With r2SCAN, we obtain for an In atom (with a share of the trapped electrons; neighbours O at 2.06, 2.33, 2.33 and 2.45 Å; nearest metal Zn at 2.68 Å; 4.58 Å from the defect) at interstitial H (charge -1; as a hydroxyl; nearest metals Zn at 2.1 Å, Ga at 2.4 Å, In at 2.5 Å, Zn at 2.6 Å and Zn at 2.7 Å) in amorphous InGaZnO4 (remark: not checked against measurements; a learned potential made the glass; metals trap two of the electrons, and in HSE06 such forms are almost never as stable as charge +1; includes a lasting rearrangement of the glass; without the cell's charged background, about 0.2 eV higher per unit of positive charge; with the core hole its sign may differ) an initial-state contribution to the In 1s binding energy shift from the average over In atoms in the defect-free film of 0.13 eV and an initial-state indium 1s core-electron binding energy minus that of the same atom without the defect of 0.20 eV.